{"compound": "ordered Hf0.5Ti0.5SeTe", "space_group": "#156", "system": "ε_biax = -1.5% in the (0001) plane, all other strains zero", "method": "DFT (r2SCAN)", "electronic DOS in a window of about ±0.2 eV centered on the Fermi energy [states/eV per atom]": 0.249}